Calculated properties

formula & theory & remark & reaction energy (each species adsorbed separately) [eV] \\
\hline
reaction between adsorbed cyclo[C(C(CH₂)(CH₃))CHCHC(CH₂)CHCH] and adsorbed O that yields adsorbed cyclo[C(C(CH)(CH₃))CHCHC(CH₂)CHCH] and OH on Ru(0001) & RPBE//rev-vdW-DF2 & not checked against measurements & 0.45 \\
the reaction MoO2I2* + Al* → MoO2I* + AlI* on Mo(110) & RPBE//rev-vdW-DF2 & this method puts whole depositions too far uphill; a bond is so stretched that an adsorbate may be little more than its pieces & 0.09 \\